Simulation summary

Calculations on Sn3Mg4GeAs8 (space group P1, no. 1) with DFT-r2SCAN yield a calculated band gap E_g of 1.08 eV.
Calculations on Cu2SrF6 (space group C2/m, no. 12) with BEEF-vdW yield a calculated band gap E_g of 0.00 eV.
Calculations on HfSi5N8 (space group I-4, no. 82) with GW (G₀W₀@r2SCAN) yield a calculated band gap E_g of 4.82 eV.
Calculations on Ti2Sr2As2OF2 (space group I4/mmm, no. 139) with DFT (LDA) yield a calculated band gap E_g of 0.00 eV.
With DFT-PBEsol, we obtain for Ta2MgS4 (space group Pnnm, no. 58) a calculated band gap E_g of 0.44 eV.
Calculations on SnNiCu2O4 (space group P2/m, no. 10) (spins up-down-up-down) with DFT-HSE06 (remark: doubtful: the k-points may have missed a band edge, or a crossing of bands) yield a calculated band gap E_g of 2.07 eV.
Calculations on GdRu2Si2 (space group I4/mmm) with HISS yield a calculated band gap E_g of 0.00 eV.
Calculations on AgAuBr5 (space group C2/m, no. 12) with DFT-HSE06 yield a calculated band gap E_g of 0.00 eV.
Calculations on Hg2Cd2MgS5 (space group R3m, no. 160) with DFT-HSE06 yield a calculated band gap E_g of 1.42 eV.
With DFT-HSE06, we obtain for Pb2FeAsO6 (space group Fm-3m) (remark: not the ground state) a calculated band gap E_g of 1.75 eV.
With rSCAN, we obtain for TaLaBa2O6 (space group R-3, no. 148) (+1.5% uniaxial strain along [1-100], other dimensions held) (remark: doubtful: the cells may differ in a second way, such as a distortion that only some of them made, so their differences needn't come from the stated change) a calculated band gap E_g of 4.11 eV.
With HSEsol, we obtain for MnSnS3 (space group P21/m) (spins ferromagnetic) a calculated band gap E_g of 0.00 eV.
Calculations on In3BP4 (space group Amm2, no. 38) (on the lattice of Ga3BP4) with DFT-PBEsol yield a calculated band gap E_g of 0.00 eV.
With optB88-vdW, we obtain for Ni6CoFeB4 (space group Amm2, no. 38) (at 12 GPa) a calculated band gap E_g of 0.00 eV.
With DFT-HSE06, we obtain for Pt2Nb3TaSi4 (space group Cm, no. 8) (on the lattice of TaNb3Ni2Si4) a calculated band gap E_g of 0.00 eV.
With HSE12, we obtain for spinel zinc gallium oxide (space group Fd-3m, no. 227) a calculated band gap E_g of 4.87 eV.
Calculations on Ga2Al2InN3As2 (space group Cm, no. 8) with DFT-PBEsol yield a calculated band gap E_g of 0.00 eV.
With DFT-r2SCAN, we obtain for TaAgGa2 (space group P4/mmm) a calculated band gap E_g of 0.00 eV.
Calculations on C34H44 (space group P-1, no. 2) (at 3 GPa) with evGW0@r2SCAN yield a calculated band gap E_g of 3.05 eV.
With HSE06+D3, we obtain for C5H5FBrN (space group P21/m, no. 11) a calculated band gap E_g of 3.60 eV.
With DFT-HSE06, we obtain for tricalcium divanadate (Ca3V2O8) (space group C2/m, no. 12) a calculated band gap E_g of 5.14 eV. When Ca3V2O8 (R3c) is measured, the optical gap is 3.5 eV (fundamental absorption boundary, optical absorption).
Calculations on ZnAu2SiSeTe3 (space group P1, no. 1) with DFT-r2SCAN yield a calculated band gap E_g of 0.90 eV.
Calculations on ZnCuLaGe2 (space group I-4m2, no. 119) with DFT-HSE06 yield a calculated band gap E_g of 0.00 eV.
Calculations on NiRe2O8 (space group P-3) (spins parallel) with DFT (LDA) yield a calculated band gap E_g of 1.06 eV.
Calculations on AlPd3 (space group Cmmm, no. 65) (on the lattice of Ni3Al) with DFT (LDA) yield a calculated band gap E_g of 0.00 eV.
With WC, we obtain for PtBa (space group P63/mmc, no. 194) a calculated band gap E_g of 0.00 eV.
Calculations on SnHg3Se4 (space group I-42m) (+2% uniaxial strain along [100]) with r2SCAN+rVV10 yield a calculated band gap E_g of 0.29 eV.
Calculations on ordered Ga0.8Al0.2P (space group I-4m2, no. 119) with DFT-PBEsol yield a calculated band gap E_g of 1.44 eV.
Calculations on GaInPAs (space group Pmm2, no. 25) (+0.8% biaxial strain in the (001) plane) with DFT-r2SCAN yield a calculated band gap E_g of 0.70 eV.
Calculations on BiMnKCl6 (space group P312, no. 149) (spins alternating (10-10) planes) with BEEF-vdW yield a calculated band gap E_g of 2.78 eV.
With DFT-PBEsol, we obtain for PtPb2O2F2 (space group I4/mmm, no. 139) (on the lattice of Ba2PtO2F2) a calculated band gap E_g of 0.00 eV.
Calculations on AsTe2 (space group C2/m) with DFT-HSE06 yield a calculated band gap E_g of 0.00 eV.